Calculated properties

A Pd atom occupying a Sn lattice site (Pd_Sn) in rutile SnO2 (charge -1, spin 1/2, about C2h symmetry, nucleus: O with 1 Pd at 2.03 Å and 2 Sn at 2.05 Å, 2.03 Å from the atom with the most spin, mean of 2 alike) was studied in HSE, where its isotropic ¹⁷O hyperfine coupling a equals -22.0 MHz, its axial ¹⁷O hyperfine coupling b (A∥ = a + 2b) equals -2.37 MHz, its quadrupole coupling eQVzz/h of ¹⁷O equals 8.15 MHz, its field-gradient asymmetry η equals 0.32, its net spin on the atom (in its Voronoi cell) equals 0.011 electrons and its net s spin on the atom (in its PAW sphere) equals 0.002 electrons.
Within DD-PBE0 on HSE06 geometries, In on Ga's site next to interstitial O in β-Ga2O3 (C2/m) (charge -1, spin 1/2, on the Ga site with 6 O at a mean 2.00 Å, about C1 symmetry, nucleus: O with 2 Ga at 2.02 to 2.10 Å, 2 O at 2.15 to 2.16 Å and 1 In at 2.29 Å, part of the defect and with the most spin) (remark: this charge is never the stable one) is found to have an isotropic ¹⁷O hyperfine coupling a of -37.9 MHz, an axial ¹⁷O hyperfine coupling b (A∥ = a + 2b) of -113 MHz, a quadrupole coupling eQVzz/h of ¹⁷O of -10.1 MHz and a net spin on the atom (in its Voronoi cell) of 0.678 electrons.
Within PBEsol on HSE06 geometries, an Os atom occupying an In lattice site (Os_In) in cubic In2O3 (charge +2, spin 3/2, on the In site with 6 O at a mean 2.18 Å, about S6 symmetry, nucleus: O with 1 Os at 1.97 Å and 3 In at 2.24 to 2.33 Å, 1.97 Å from the atom with the most spin, mean of 6 alike) is found to have an isotropic ¹⁷O hyperfine coupling a of -2.03 MHz, an axial ¹⁷O hyperfine coupling b (A∥ = a + 2b) of 2.89 MHz, a quadrupole coupling eQVzz/h of ¹⁷O of -2.98 MHz and a net spin on the atom (in its Voronoi cell) of 0.122 electrons.
Within PBEsol on HSE06 geometries, Mo on Al's site in alpha-Al2O3 (R-3c) (charge +2, spin 1/2, about C1 symmetry, nucleus: O with 3 Al at 1.89 to 2.07 Å and 1 Mo at 2.02 Å, 2.02 Å from the atom with the most spin) is found to have an isotropic ¹⁷O hyperfine coupling a of -2.63 MHz, an axial ¹⁷O hyperfine coupling b (A∥ = a + 2b) of -6.63 MHz, a quadrupole coupling eQVzz/h of ¹⁷O of 2.88 MHz and a net spin on the atom (in its Voronoi cell) of 0.047 electrons.
A Mo atom occupying a Zn lattice site (Mo_Zn) in zincite (ZnO) (charge +3, spin 1/2, about Cs symmetry, nucleus: O with 1 Mo at 1.96 Å and 3 Zn at 2.09 to 2.13 Å, 1.96 Å from the atom with the most spin) was studied in r2SCAN on HSE06 geometries (remark: in a test radical the isotropic part was over 25% off the all-electron value), where its isotropic ¹⁷O hyperfine coupling a equals -7.97 MHz and its axial ¹⁷O hyperfine coupling b (A∥ = a + 2b) equals -9.84 MHz.
A Zn atom occupying a Hf lattice site (Zn_Hf) in zircon-type HfSiO4 (charge -1, spin 1/2, about Cs symmetry, nucleus: O with 1 Si at 1.63 Å and 2 Hf at 2.12 to 2.30 Å, 2.64 Å from the atom with the most spin, mean of 2 alike) was studied in DD-PBE0 on HSE06 geometries (remark: this charge is never the stable one), where its isotropic ¹⁷O hyperfine coupling a equals -6.39 MHz, its axial ¹⁷O hyperfine coupling b (A∥ = a + 2b) equals -7.60 MHz, its quadrupole coupling eQVzz/h of ¹⁷O equals -2.62 MHz and its net spin on the atom (in its Voronoi cell) equals 0.041 electrons.
An Au atom occupying a Ga lattice site (Au_Ga) in ZnGaInO4 (P2/m) (Ga and Zn ordered in rows, charge -1, spin 1/2, about Cs symmetry, nucleus: O with 1 Au at 2.07 Å and 3 In at 2.17 to 2.21 Å, 2.07 Å from the atom with the most spin) was studied in PBEsol on HSE06 geometries, where its isotropic ¹⁷O hyperfine coupling a equals -29.6 MHz, its axial ¹⁷O hyperfine coupling b (A∥ = a + 2b) equals -12.0 MHz, its quadrupole coupling eQVzz/h of ¹⁷O equals -3.41 MHz and its net spin on the atom (in its Voronoi cell) equals 0.079 electrons.
Within DD-PBE0 on HSE06 geometries, Lu on Hf's site next to Ti on Hf's site in monoclinic HfO2 (P21/c) (charge +1, spin 1, about C1 symmetry, nucleus: O with 1 Ti at 2.08 Å and 2 Hf at 2.23 to 2.27 Å, with the most spin) is found to have an isotropic ¹⁷O hyperfine coupling a of -22.9 MHz, an axial ¹⁷O hyperfine coupling b (A∥ = a + 2b) of -60.3 MHz, a quadrupole coupling eQVzz/h of ¹⁷O of -13.5 MHz and a net spin on the atom (in its Voronoi cell) of 0.811 electrons.
Within PBEsol on HSE06 geometries, a C–Zr defect pair (C_O–Zr_Si) in α-quartz SiO2 (charge +1, spin 1/2, about C1 symmetry, nucleus: O with 1 Si at 1.61 Å and 1 Zr at 1.93 Å, 2.8 Å from the atom with the most spin) (remark: a lower, rearranged state exists) is found to have an isotropic ¹⁷O hyperfine coupling a of -6.18 MHz, an axial ¹⁷O hyperfine coupling b (A∥ = a + 2b) of -5.88 MHz, a quadrupole coupling eQVzz/h of ¹⁷O of -2.67 MHz and a net spin on the atom (in its Voronoi cell) of 0.043 electrons.
A La–Ta defect pair (La_Hf–Ta_Hf) in ordered Hf0.5Zr0.5O2 (Pc) (polar orthorhombic phase, Hf and Zr in alternate (001) planes, charge -1, spin 1/2, about C1 symmetry, nucleus: O with 1 Hf at 2.12 Å, 2 Zr at 2.15 to 2.23 Å and 1 Ta at 2.23 Å, 2.23 Å from the atom with the most spin) was studied in DD-PBE0 on HSE06 geometries, where its isotropic ¹⁷O hyperfine coupling a equals 0.03 MHz, its axial ¹⁷O hyperfine coupling b (A∥ = a + 2b) equals -3.29 MHz, its quadrupole coupling eQVzz/h of ¹⁷O equals -0.70 MHz and its net spin on the atom (in its Voronoi cell) equals 0.035 electrons.
Within PBEsol on HSE06 geometries, Mn on Ti's site in tetragonal SrTiO3 (I4/mcm) (charge -1, spin 2, about C1 symmetry, nucleus: O with 1 Ti at 1.93 Å, 1 Mn at 1.95 Å and 4 Sr at 2.62 to 2.87 Å, 1.95 Å from the atom with the most spin) (remark: some of the distortion may be the host's own) is found to have an isotropic ¹⁷O hyperfine coupling a of -3.26 MHz, an axial ¹⁷O hyperfine coupling b (A∥ = a + 2b) of 1.03 MHz, a quadrupole coupling eQVzz/h of ¹⁷O of -2.59 MHz and a net spin on the atom (in its Voronoi cell) of 0.046 electrons.
Within DD-PBE0 on HSE06 geometries, a Na–vacancy defect pair (Na_Mg–V_Mg) in B1 MgO (charge +1, spin 2, about C2v symmetry, nucleus: O with 5 Mg at 2.06 to 2.09 Å, 3.04 Å from the atom with the most spin, mean of 2 alike) is found to have an isotropic ¹⁷O hyperfine coupling a of -5.67 MHz, an axial ¹⁷O hyperfine coupling b (A∥ = a + 2b) of -4.36 MHz, a quadrupole coupling eQVzz/h of ¹⁷O of -1.28 MHz and a net spin on the atom (in its Voronoi cell) of 0.139 electrons.
Within PBEsol on HSE06 geometries, a Sn atom occupying a La lattice site (Sn_La) in A-type La2O3 (charge -2, spin 1/2, about C1 symmetry, nucleus: O with 1 Sn at 2.31 Å and 3 La at 2.31 to 2.45 Å, 2.31 Å from the atom with the most spin, mean of 2 alike) (remark: this charge is never the stable one) is found to have an isotropic ¹⁷O hyperfine coupling a of -14.9 MHz, an axial ¹⁷O hyperfine coupling b (A∥ = a + 2b) of -8.57 MHz, a quadrupole coupling eQVzz/h of ¹⁷O of -1.75 MHz and a net spin on the atom (in its Voronoi cell) of 0.076 electrons.
A Sc–Sc defect pair (Sc_Zr–Sc_Zr) in monoclinic ZrO2 (P2_1/c) (charge -1, spin 1/2, about C1 symmetry, nucleus: O with 2 Zr at 2.04 to 2.13 Å and 1 Sc at 2.06 Å, 2.84 Å from the atom with the most spin) was studied in r2SCAN on HSE06 geometries (remark: this charge is never the stable one; in a test radical the isotropic part was over 25% off the all-electron value), where its isotropic ¹⁷O hyperfine coupling a equals -9.31 MHz and its axial ¹⁷O hyperfine coupling b (A∥ = a + 2b) equals -8.32 MHz.
Within PBEsol on HSE06 geometries, B on Si's site next to O on N's site in Si2N2O (Cmc21) (charge -1, spin 1/2, about C1 symmetry, nucleus: O with 2 Si at 1.62 to 1.63 Å, part of the defect, 2.8 Å from the atom with the most spin) (remark: this charge is never the stable one) is found to have an isotropic ¹⁷O hyperfine coupling a of 0.03 MHz, an axial ¹⁷O hyperfine coupling b (A∥ = a + 2b) of -0.20 MHz, a quadrupole coupling eQVzz/h of ¹⁷O of -4.92 MHz and a net spin on the atom (in its Voronoi cell) of 0.002 electrons.
Within r2SCAN on HSE06 geometries, a Li–O defect pair (Li_Al–O_N) in wurtzite AlN (charge +1, spin 1, about Cs symmetry, nucleus: O with 3 Al at 1.87 to 1.88 Å and 1 Li at 1.94 Å, part of the defect, 3.45 Å from the atom with the most spin) (remark: in a test radical the isotropic part was over 25% off the all-electron value) is found to have an isotropic ¹⁷O hyperfine coupling a of 0.23 MHz and an axial ¹⁷O hyperfine coupling b (A∥ = a + 2b) of 0.22 MHz.
Within DD-PBE0 on HSE06 geometries, Cr on Ti's site in anatase TiO2 (I41/amd) (charge +1, spin 1/2, about Cs symmetry, nucleus: O with 3 Ti at 1.92 to 2.00 Å, 4.1 Å from the atom with the most spin, mean of 2 alike) is found to have an isotropic ¹⁷O hyperfine coupling a of 0.47 MHz, an axial ¹⁷O hyperfine coupling b (A∥ = a + 2b) of 0.36 MHz, a quadrupole coupling eQVzz/h of ¹⁷O of -1.13 MHz and a net spin on the atom (in its Voronoi cell) of -0.003 electrons.